amorphous Si4O5N2, one CH4 molecule, at one cell's lowest site, centred 3.21 Å from the nearest atom of the undisturbed glass, closest contact H to O 2.49 Å / rev-vdW-DF2 on r2SCAN+rVV10 geometries (remark: not checked against measurements; a learned potential made the glass) / solution energy E_sol (gas-phase reference, negative = bound) -0.27 eV
one In interstitial in porous carbon-doped oxide (SiCOH) with a methyl-to-Si ratio of 2/3, charge state 0, averaged over the lowest-energy site in each cell / r2SCAN+rVV10 on r2SCAN geometries (remark: not checked against measurements; the glass is a bond-switching model) / E_sol (ref. bulk In) 2.00 eV / dissolution energy with respect to a free In atom -0.64 eV